DFT results

* ordered Ga$_{0.5}$Al$_{0.5}$P$_{0.875}$As$_{0.125}$ [P1, triclinic], neutral H in an interstitial position (H$_{i}$), 32-site supercell: LDA (remark: doubtful) net spin moment of the cell 0.000 μB, largest spin moment on one atom 0.000 μB